monoclinic Ga<sub>2</sub>O<sub>3</sub>, (100)-oriented surface, 6.1 Å thick; DFT (PBE); surface energy 0.4 J/m2
AuCuIn2 (P-3m1), (10-10) surface, 14.6 Å film; DFT (PBEsol); surface energy 0.8 J/m2
tetragonal HfCd (P4/nmm), (110)-oriented surface, 8.6 Å thick; DFT (PBE) (remark: doubtful: it includes the strain energy of another functional's geometry); surface energy 1.4 J/m2
chalcopyrite CuGaSe<sub>2</sub> (I-42d), (110)-oriented surface, 7.8 Å thick; DFT (r2SCAN) (remark: doubtful: it includes the strain energy of another functional's geometry); surface energy 0.4 J/m2
MnP-type PdSi (Pnma), (001)-oriented surface, 15.4 Å thick; PET-MAD-S 1.6 (machine-learned potential); surface energy 1.6 J/m2
Cd2SSe (P4/mmm), (110) surface, 8.3 Å film; PET-OMAD-S (machine-learned potential); surface energy 0.3 J/m2
rhombohedral In<sub>2</sub>O<sub>3</sub>, (0001)-oriented surface, 4.9 Å thick; MACE-MPA-0 (machine-learned potential); surface energy 1.1 J/m2
orthorhombic GaAl<sub>2</sub>As<sub>3</sub> (Imm2), (100)-oriented surface, 10.2 Å thick; PBE+D3(BJ) (remark: doubtful: it includes the strain energy of another functional's geometry); surface energy 0.9 J/m2
orthorhombic InGaSb<sub>2</sub> (Pmn2<sub>1</sub>), (100)-oriented surface, 6.7 Å thick; DFT (PBEsol); surface energy 0.5 J/m2
rutile RuO<sub>2</sub>, (100)-oriented surface, 11.2 Å thick; AM05 (remark: doubtful: it includes the strain energy of another functional's geometry); surface energy 1.6 J/m2
orthorhombic HfTi<sub>3</sub>N<sub>2</sub> (Amm2), (010)-oriented surface, 3.5 Å thick; DFT (PBE) (remark: doubtful: it includes the strain energy of another functional's geometry); surface energy 2.2 J/m2
tetragonal SnSiO<sub>4</sub> (I-4), (100)-oriented surface, 8.0 Å thick; r2SCAN+D3(BJ) (remark: doubtful: it includes the strain energy of another functional's geometry); surface energy 0.5 J/m2